Simulation summary

formula; symmetry; case; theory; ionization potential [eV]
Cd4MnS4Se(100); #82; thickness t = 13.8 Å; r2SCAN meta-GGA; 5.63